Within r2SCAN meta-GGA, zinc-blende CdSe (F-43m) (+2% uniaxial strain along [110], other dimensions held) is found to have a strain energy of 2.305 meV/atom and a uniaxial stress (tension positive) of 1.511 GPa.
Within DFT (PBEsol), CaO2 (Immm) (-1.5% biaxial strain in the (100) plane) is found to have a strain energy of 3.276 meV/atom and an average in-plane stress (tensile positive) of -2.536 GPa.
CaAl2C2 (P-3m1, trigonal) (-3.6% biaxial strain parallel to (0001)) was studied in r2SCAN meta-GGA, where its strain energy equals 41.71 meV/atom and its average in-plane stress (tensile positive) equals -15.23 GPa.
Within DFT (PBEsol), Ba3SrAg4Se6 (Cm, monoclinic) (-0.5% biaxial strain parallel to (100)) is found to have a strain energy of 0.365 meV/atom and an average in-plane stress (tensile positive) of -0.446 GPa.
Sc3InN4 (Pm-3m, cubic) (-3% strain along [111], no Poisson relaxation) was studied in DFT (PBEsol), where its strain energy equals 13.55 meV/atom and its uniaxial stress (tension positive) equals -12.56 GPa.
Sc3GaN4 (Pmmm, orthorhombic) (+2.4% biaxial strain parallel to (010)) was studied in r2SCAN meta-GGA, where its strain energy equals 15.13 meV/atom and its average in-plane stress (tensile positive) equals 8.869 GPa.
Within r2SCAN meta-GGA, AcScTeO6 (P312) (+2% uniaxial strain along [0001], other dimensions held) is found to have a strain energy of 2.840 meV/atom and a uniaxial stress (tension positive) of 3.066 GPa.
Pb2CdI6 (P-31m, trigonal) (-0.75% biaxial strain parallel to (0001)) was studied in DFT-LDA, where its strain energy equals 0.496 meV/atom and its average in-plane stress (tensile positive) equals -0.282 GPa.